1. film of orthorhombic YF₃ (010) on cubic LuNiSb (110): r2SCAN+rVV10 with HSE06 band edges hole barrier from YF₃ into LuNiSb -7.25 eV, electron barrier from LuNiSb into YF₃ 2.72 eV
2. Pm-3m YB6(110) on C2/m Ga2O3(100): r2SCAN+rVV10 (remark: this method failed a lab check: work of separation) interfacial work of separation 1.39 J/m^2
3. Pm-3m LaPb3(111) on Fd-3m Ge(111): r2SCAN+rVV10 shortest distance across the interface 2.85 angstrom, interface dipole -1.29 eV
4. Im-3m W(100) on R3m GeTe(11-20): r2SCAN+rVV10 with HSE06 band edges (remark: this method failed a lab check: a barrier's change between two metals on one substrate) electron injection barrier 0.57 eV
5. Mo₀.₇₅W₀.₂₅S₂/HfSe₂ van der Waals heterostructure: r2SCAN+rVV10 with HSE06 band edges electron barrier from HfSe₂ into Mo₀.₇₅W₀.₂₅S₂ 0.665 eV
6. hexagonal GaN (101̄0) on a hexagonal GaS (0001) substrate: r2SCAN+rVV10 interfacial work of separation 0.37 J/m^2, shortest distance across the interface 3.20 angstrom, interface dipole 0.26 eV
7. orthorhombic TiSi (001) on a trigonal CaMg₂As₂ (0001) substrate: r2SCAN+rVV10 (remark: this method failed a lab check: work of separation) interfacial work of separation 1.29 J/m^2
8. PbI₂/PtSe₂ van der Waals heterostructure: r2SCAN+rVV10 binding energy per unit area 10.92 meV Å⁻², vertical distance between the layers 3.607 angstrom, interface dipole -0.102 eV
9. amorphous ZrO₂/largely disordered AgOs interface, interfacial oxygen 2 nm⁻²: r2SCAN with HSE06 band edges (remark: a learned potential made the glass; doubtful) hole injection barrier 3.338 eV
10. Pnnm FeSe2(101) on F-43m GaAs(110): r2SCAN+rVV10 interfacial work of separation 0.76 J/m^2, shortest distance across the interface 2.40 angstrom, interface dipole 0.06 eV
11. film of tetragonal MgSb₂O₆ (100) on cubic BaZrO₃ (100): r2SCAN+rVV10 with HSE06 band edges hole barrier from MgSb₂O₆ into BaZrO₃ -1.12 eV, electron barrier from BaZrO₃ into MgSb₂O₆ -2.52 eV
12. Zr3Ga on amorphous SiO2: DFT-r2SCAN (remark: a learned potential made the glass) metal gate effective work function 3.797 eV, vacuum work function of the electrode cleaved from the insulator 3.458 eV, work per unit area to separate the interface without relaxation 2.225 J/m^2
13. film of cubic GaP (110) on cubic Si (110): r2SCAN+rVV10 (remark: this method missed its lab check) electron barrier from Si into GaP 0.64 eV; vs experimental value: the interface of Si with GaP: conduction band offset = 0.33 eV (in size, (110) face, amorphous or crystalline Si on GaP(110), photoemission)
14. MoP contact to 4H-SiC (0001̄): DFT-r2SCAN interfacial energy σ 1.39 J/m^2
15. R-3m RbNdSe2(0001) on I41/a CaMoO4(112): r2SCAN+rVV10 with HSE06 band edges (remark: 4f levels left out) hole barrier from RbNdSe₂ into CaMoO₄ 4.41 eV, electron barrier from CaMoO₄ into RbNdSe₂ 2.10 eV
16. TiSb₂ contact to AlGaN₂ (0001̄): DFT-r2SCAN interfacial energy σ 0.72 J/m^2
17. amorphous Si₀.₅Y₀.₅O₁.₀₇N₀.₄₆–GaN interface: dielectric-dependent PBE0 (remark: a learned potential made the glass) computed forbidden gap width of the dielectric 5.302 eV
18. film of tetragonal Cu₂HgSiTe₄ (001) on cubic ZnRh₂O₄ (100): r2SCAN+rVV10 with HSE06 band edges hole barrier from Cu₂HgSiTe₄ into ZnRh₂O₄ 0.93 eV, electron barrier from ZnRh₂O₄ into Cu₂HgSiTe₄ -1.31 eV
19. cubic YAg (100)/tetragonal PrOBr (001) interface: r2SCAN+rVV10 with HSE06 band edges (remark: this method failed a lab check: a barrier's change between two metals on one substrate; 4f levels left out) electron injection barrier 0.97 eV, hole injection barrier 4.41 eV
20. film of cubic ZnSe (110) on hexagonal YSF (101̄0): r2SCAN+rVV10 with HSE06 band edges hole barrier from ZnSe into YSF 0.70 eV, electron barrier from YSF into ZnSe -0.49 eV
21. interfacial Cl interstitial in the graded model of SiO₂ on Si(110), areal density 1.59 × 10¹⁴ cm⁻²: DFT-r2SCAN (remark: energies inside the insulator are largely the cost of charging the slab; a lone dopant may differ; an idealized interface; this method failed its lab check) ΔE (main interface site → interstitial site in Si interior) 2.90 eV, ΔE_site (O-substitutional, at interface, main interface site = 0) 0.02 eV, ΔE (main interface site → interfacial interstitial site) 0.00 eV, site energy when replacing oxygen in the interior of SiO₂, with the main interface site taken as zero 1.44 eV, relative energy of an interstitial in the bulk of SiO₂ (main interface site as zero) 1.89 eV
22. cubic YSb (100) on a cubic HoS (100) substrate: r2SCAN+rVV10 interfacial work of separation 0.85 J/m^2, shortest distance across the interface 3.06 angstrom, contact potential difference Φ(YSb) − Φ(HoS) 1.73 eV
23. cubic HfRu (111)/orthorhombic Sb₂Se₃ (100) interface: r2SCAN+rVV10 with HSE06 band edges (remark: this method failed a lab check: a barrier's change between two metals on one substrate) electron injection barrier 1.08 eV, hole injection barrier 0.26 eV
24. InAs/Al0.0625Ga0.9375As0.125Sb0.875 on InAs(110): HSE06 + spin-orbit coupling electron barrier from InAs into Al₀.₀₆₂₅Ga₀.₉₃₇₅As₀.₁₂₅Sb₀.₈₇₅ 0.778 eV, hole barrier from InAs into Al₀.₀₆₂₅Ga₀.₉₃₇₅As₀.₁₂₅Sb₀.₈₇₅ -0.553 eV, computed band gap of InAs 0.300 eV, computed band gap of Al₀.₀₆₂₅Ga₀.₉₃₇₅As₀.₁₂₅Sb₀.₈₇₅ 0.525 eV